DFT results

According to DFT-PBEsol, ZrHfO<sub>4</sub> (space group P2<sub>1</sub>/c) (under uniaxial strain of -2.25% in the [001] direction) has a lowest zone-centre optic mode frequency (negative when imaginary) of 82.90 cm⁻¹.
According to SevenNet-0 (machine-learned potential), NaAgO (space group F-43m) has a lowest zone-centre optic mode frequency (negative when imaginary) of 126.1 cm⁻¹.
At the PET-OMAD-S (machine-learned potential) level, In4AlAsSb4 (space group R-3m) shows a lowest zone-centre optic mode frequency (negative when imaginary) of 40.75 cm⁻¹.
According to DFT-PBEsol, BaCl<sub>2</sub> (space group Pnma) has a lowest zone-centre optic mode frequency (negative when imaginary) of 32.41 cm⁻¹, a ⟨ε<sub>∞</sub>⟩ of 3.394 and a n<sub>∞</sub> (orientational average) of 1.842. Measurements on it find a refractive index of 1.736 (α).